bare Co(0001) surface, reaction C4H9S* → C4H8 + SH* at a full inhibitor layer of butanethiol (bound by BuSH → C4H9S* + ½ H2; 6.1 per nm²), slab cell with a surface area of 1.47 nm²
functional: rev-vdW-DF2//r2SCAN+rVV10
remark: r2SCAN+rVV10 missed its lab check on layers' densities and losses; a higher saddle may lie on the way
reaction barrier: 2.10 eV

amorphous phase of InGaZnO4 (270 K/ps quench), O atom (bonded to 3 In; 3.35 Å from the defect) at interstitial H (charge -1; as a hydroxyl; nearest metals Ga at 2.3 Å, Ga at 2.8 Å, In at 3.3 Å, In at 3.3 Å and In at 3.6 Å)
functional: DFT (r2SCAN)
remark: not checked against measurements; a learned potential made the glass; metals trap two of the electrons, and in HSE06 such forms are almost never as stable as charge +1; without the cell's charged background, about 0.2 eV higher per unit of positive charge; with the core hole its sign may differ
initial-state O 1s core-level binding energy shift relative to the O average in the defect-free film: -0.62 eV
O 1s binding energy shift in the initial-state approximation, relative to the same atom without the defect: -0.03 eV

isolated neutral Si–Se atom pair, spin-polarized (unrestricted), lowest state found
functional: scalar-relativistic r2SCAN
spin-squared expectation value ⟨S²⟩ at 1.1 Å: 0.00
spin-squared expectation value ⟨S²⟩ at 1.2 Å: 0.00
spin-squared expectation value ⟨S²⟩ at 1.3 Å: 0.00
spin-squared expectation value ⟨S²⟩ at 1.4 Å: 0.00
spin-squared expectation value ⟨S²⟩ at 1.5 Å: 0.00
spin-squared expectation value ⟨S²⟩ at 1.6 Å: 0.00

Si(100)-(2×1) with the dangling bond of every dimer atom saturated by one H, C atom (in C3H6O2; bonded to 2 H and 2 C) of reacted EtCOOH (inserted into a surface Si-Si bond), coverage 0.85 × 10¹⁴ cm⁻²
functional: PBEsol ΔSCF on r2SCAN+rVV10 geometries
remark: not checked against measurements; other products may be lower
core-level C 1s binding-energy shift (relative to C bonded to 2 H and 2 C in gaseous EtCOOH): -1.72 eV

α-cristobalite SiO2(101) with 4.9 single silanols per nm², O atom (bonded to O and Si of the surface) of reacted atomic O (turned into HO2 (with OH from the slab, on Si)), coverage 0.61 per nm²
functional: r2SCAN ΔSCF on r2SCAN+rVV10 geometries
remark: not checked against measurements; other products may be lower
O 1s initial-state shift vs. O bound to 2 H in H2O(g): 1.81 eV

the reaction MoCpN* → MoN* + (Cp)* on Mo(111)
functional: rev-vdW-DF2
remark: this method puts whole depositions too far uphill
reaction energy relative to isolated adsorbed species, without coadsorbate interactions: 0.43 eV

amorphous Al2O3 with 7.2 OH per nm², C atom (bonded to 2 H, O and C) of intact adsorbed BuOH, coverage 0.90 per nm²
functional: PBEsol ΔSCF on r2SCAN+rVV10 geometries
remark: one small patch, and a learned potential made the glass; the surface is metastable, as it has a lower form
C 1s XPS peak position on a binding-energy scale zeroed at the adsorbate-free surface's vacuum level and calibrated with one measured line: 292.30 eV

amorphous Si3N4 with surface densities of 4.3 NH2 and 4.3 NH per nm², reaction Mo(cht)(CO)3 → Mo(cht)(CO)2* + CO (Mo(cht)(CO)3 = tricarbonyl(cycloheptatriene)molybdenum) at a full inhibitor layer of acetylacetone (enol) (bound by Hacac + NH2* → C5H7O2* + NH3; 3.4 per nm²), slab cell with a surface area of 1.16 nm²
functional: optB88-vdW//r2SCAN+rVV10
remark: not checked against measurements; from a constrained structure, not a true saddle; its edge-sharing tetrahedra may be unusually reactive; one patch of a glass that a learned potential made; the slab has a lower form
TS energy relative to separated reactants: 5.53 eV
energy barrier with respect to the adsorbed state: 6.34 eV
inhibitor-induced shift in transition-state energy (inhibited minus uninhibited surface, each at its best site): 5.07 eV